DFT results

At the DFT-r2SCAN level, LaCrOS2 (Pnma) (at 300 K) shows a κ_L along a of 5.2 W m⁻¹ K⁻¹, a lattice thermal conductivity along the b axis of 12 W m⁻¹ K⁻¹ and a κ_lat (c axis) of 4.1 W m⁻¹ K⁻¹.
According to r2SCAN+rVV10 and r2SCAN, InGaSeS (P-3m1) has a Fröhlich polaron constant α of conduction electrons of 0.306, an e⁻ polaron binding energy of 10 meV, a polaron mass for electrons of 0.16 m₀, a Fröhlich coupling constant α for holes of 0.638, a hole polaron binding energy of 22 meV and an effective mass of the hole polaron of 0.42 m₀.